crystal  case  method  remark  calculated mean energy of the lowest minority-spin Ge p level in the gap (above the valence band edge) [eV]  calculated bottom of the lowest minority-spin Ge p level in the gap (above the valence band edge) [eV]  calculated top of the lowest minority-spin Ge p level in the gap (above the valence band edge) [eV]  filling of the lowest minority-spin Ge p level in the gap [%]  share on Ge of the lowest minority-spin Ge p level in the gap [%]
P63mc phase of GaN incorporating 2.7×10²¹ Ge atoms per cm³ in place of 6.25% of its N atoms  periodic array of neutral dopants, at the undoped r2SCAN lattice, no spin-orbit coupling  r2SCAN meta-GGA  not checked against measurements; the valence band edge is ill-defined  0.55  -0.31  1.02  100  30